DFT results

## ordered Mg0.5Zn0.5O [P3m1], neutral V_O defect (site 2 of 6), 36-atom simulation cell, with respect to the elemental phases
SevenNet-0 (machine-learned potential) results
defect formation energy: 6.6 eV